Computed values

- HfRb2O3 (Cmcm): r2SCAN meta-GGA cohesive energy Ec including the spin-orbit interaction 5.37 eV atom⁻¹
- TaLi2NaO4 (I-42m): r2SCAN meta-GGA cohesive energy Ec including the spin-orbit interaction 5.47 eV atom⁻¹
- AlPtLaO6 (P312): r2SCAN meta-GGA cohesive energy Ec including the spin-orbit interaction 5.42 eV atom⁻¹
- WCa3O6 (C2/m): r2SCAN meta-GGA cohesive energy Ec including the spin-orbit interaction 6.11 eV atom⁻¹
- Os2Y5O12 (C2/m): r2SCAN meta-GGA cohesive energy Ec including the spin-orbit interaction 6.67 eV atom⁻¹
- OsY2KO6 (P21/c): r2SCAN meta-GGA cohesive energy Ec including the spin-orbit interaction 5.93 eV atom⁻¹
- Ta2Ti2Cu3O12 (C2/m): r2SCAN meta-GGA cohesive energy Ec including the spin-orbit interaction 6.10 eV atom⁻¹
- PtMg2O4 (Imma): r2SCAN meta-GGA cohesive energy Ec including the spin-orbit interaction 4.86 eV atom⁻¹